crystal & symmetry & case & method & remark & result \\
\hline
tetragonal Ti$_4$IrCo & P4/mmm & - & HSE06 & - & DOS within ~0.4 eV of E$_F$ 0.483 states/eV per atom; degree of spin polarisation around E$_F$ 5.79 %; largest on-site spin moment 1.623 μB \\
tetragonal Y$_5$Cu$_4$Ga & P4/mmm & - & r²SCAN & - & DOS within ~0.4 eV of E$_F$ 0.639 states/eV per atom \\
rhombohedral Hf$_2$ZrN$_2$ & R3m & neutral hafnium vacancy (V$_\text{Hf}$) (site 2 of 2), 35-site supercell & PBEsol & doubtful: the average over energy may be far from the value at the Fermi level itself, and can even change the other way & DOS within ~0.4 eV of E$_F$ 0.557 states/eV per atom \\
A15-type V$_3$Ge & - & - & LDA & - & DOS within ~0.4 eV of E$_F$ 1.308 states/eV per atom \\
rhombohedral Sc$_4$PdNi$_2$Cu & R-3m & cadmium-for-palladium substitution (Cd$_\text{Pd}$), 1 in every 4 substituted & PBEsol & - & DOS within ~0.4 eV of E$_F$ 0.728 states/eV per atom \\
Ta2GaC MAX phase & P63/mmc & Ni substituting for Ga, 1 in 8 & r²SCAN+rVV10 & - & DOS within ~0.4 eV of E$_F$ 0.365 states/eV per atom \\
Mg2AuAg & Fm-3m & Cd substituting for Mg, 1 in 16 & r²SCAN & - & DOS within ~0.4 eV of E$_F$ 0.260 states/eV per atom \\
orthorhombic V$_{12}$Pt$_3$As & Pmmm & - & r²SCAN & doubtful: the average over energy may be far from the value at the Fermi level itself, and can even change the other way & DOS within ~0.4 eV of E$_F$ 1.040 states/eV per atom \\